{"compound": "IGZO (InGaZnO4)", "space_group": "No. 10", "system": "W at the In position (W_In), Ga and Zn ordered in rows, charge +1, spin 1, on the In site with 6 O at a mean 2.19 Å, about C2h symmetry, nucleus: Zn with 4 O at 1.96 to 2.04 Å, 3.55 Å from the atom with the most spin, mean of 4 alike", "method": "PBEsol on HSE06 geometries", "remark": "sensitive to the k-mesh; the isotropic part lacks core polarization", "isotropic part of the zinc-67 hyperfine coupling [MHz]": 3.24, "axial hyperfine parameter b(⁶⁷Zn) (where A∥ = a + 2b) [MHz]": 0.17}
{"compound": "gas-phase dissociation GaH2(NMe2)⁺ → GaH2 + NMe2⁺ (rearranged)", "method": "ωB97M-V//ωB97X-D3(BJ)", "remark": "not checked against measurements", "dissociation energy D_0 [eV]": 1.29}
{"compound": "a shorted capacitor of polar (Pca21) Hf0.5Zr0.5O2 (001) between N-ended TiN(111) electrodes", "system": "8 cation planes thick, ordered alloy, rock-salt TiN strained to fit the film, abrupt single-domain model, polarization counted from cubic fluorite, with 1/2 H added for each outermost cation at its top interface, polarized toward the top interface", "method": "LDA on r²SCAN+rVV10 geometries", "remark": "not checked against measurements; an electrode reconstructed; an electrode reconstructed in the reference capacitor", "Φn(top interface) − Φn(stoichiometric top interface) [eV]": -0.28}
{"compound": "V_N near the Si3N4/GaN(1-100) interface", "system": "3.4-Å depth into GaN relative to interface 2, bonded to 4 Ga atoms", "method": "TASK", "remark": "one site in one model; the same calculation in HSE06 missed its lab check", "U_eff = E(q+1) + E(q−1) − 2E(q) at q = 0 [eV]": 0.11}
{"compound": "baddeleyite (zirconium oxide)", "system": "Ge–Mg complex (Ge_Zr–Mg_Zr), charge -2, atom: O with 1 Ge at 1.83 Å, 1 Mg at 2.12 Å and 1 Zr at 2.12 Å, 1.8 Å from the defect", "method": "PBEsol ΔSCF on r²SCAN geometries", "remark": "such values missed their lab check", "oxygen 1s core-electron binding energy minus its value at the same site in the defect-free lattice [eV]": -0.42, "O 1s XPS chemical shift vs. the mean of all oxygen sites in the defect-free crystal [eV]": -0.64}
{"compound": "alpha-quartz silicon dioxide", "system": "Al–S complex (Al_Si–S_O), charge +2, spin 1/2, about C1 symmetry, nucleus: Si with 3 O at 1.58 to 1.59 Å and 1 S at 2.35 Å, 2.35 Å from the atom with the most spin", "method": "DFT-HSE06", "remark": "the isotropic part lacks core polarization", "isotropic hyperfine constant a(²⁹Si) [MHz]": 19.4, "²⁹Si dipolar hyperfine coupling T (A∥ = a_iso + 2T) [MHz]": 0.72}
{"compound": "isolated V adatom on single-layer MoTe2", "method": "r²SCAN+rVV10", "remark": "this method missed its lab check on metal adatoms; the program warned about an electronic state", "energy of adsorption from the free atom (negative for stable adsorption) [eV]": -1.839}
{"compound": "a-In–Ga–Zn–O with cation ratio In:Ga:Zn = 1:2:1", "system": "Zn atom (bonded to 4 O; 3.02 Å from the defect) at an O vacancy (charge +2; the missing O was bonded to 1 In and 2 Ga; nearest metals In at 2.4 Å, Ga at 2.4 Å, Zn at 2.7 Å, Zn at 2.8 Å and Zn at 3.0 Å)", "method": "LAK on r²SCAN geometries", "remark": "such values missed their lab check; a learned potential made the glass", "⁶⁷Zn NMR quadrupolar coupling parameter C_Q [MHz]": 19.3}